First-principles data

r2SCAN gives interstitial Cr in ZrO2 in Pca21 (remark: this charge state isn't settled) a shortest Cr–O bond length, q = -1 of 1.96 Å and a shortest Cr–O bond length, q = -2 of 2.00 Å.

HSE06 gives substitutional Cr on the Ta site (Cr_Ta) in Aurivillius-phase strontium bismuth tantalum oxide in Cmc21 a shortest Cr–O bond length, q = -2 of 1.97 Å and an off-centre displacement of the Cr atom at charge -2 of 0.08 Å.